Task: estimate the DFT-r2SCAN result for an O atom (bonded to 1 In and 2 Ga; to 1 In and 3 Ga without the defect; 3.96 Å from the defect) at interstitial H (charge +1; as a hydroxyl; nearest metals Ga at 2.4 Å, Ga at 2.6 Å, In at 2.7 Å, Ga at 2.8 Å and Ga at 3.0 Å) in amorphous In-Ga-Zn oxide (In:Ga:Zn = 2:3:1) (remark: such values missed their lab check; a learned potential made the glass).
Answer: oxygen-17 quadrupolar coupling C_Q 3.32 MHz and η (EFG) 0.43

Q: What does DD-PBE0 on r²SCAN geometries give for an extra Ag atom in amorphous Zn2SiO4 (mean over cells' lowest sites) (remark: not checked against measurements; a learned potential made the glass; a charge between them is left out, as it didn't stay on the guest)?
A: The charge-state transition level (1+/1-) referenced to the VBM is 4.59 eV.

Q: What does DFT-r2SCAN give for substitutional Sc on the Zr site complexed with substitutional Sc on the Zr site in monoclinic ZrO2 [P21/c, #14] (lowest-energy structure taken separately for each charge) (remark: not checked against measurements)?
A: The defect relaxation volume for q = 0 is -1.4 Å^3, the slope of the defect formation energy versus biaxial strain in the (001) plane (tensile positive) for charge state 0 is -1 meV/% and the ∂E_form/∂ε for [100] uniaxial loading with free lateral relaxation, tensile strain positive, charge 0 is -15 meV/%.

Task: estimate the CCSD(T)//ωB97X-D3(BJ) result for the gas-phase dissociation TaCl4(OMe) → TaCl4 + OCH3 (remark: not checked against measurements).
Answer: D_0 4.18 eV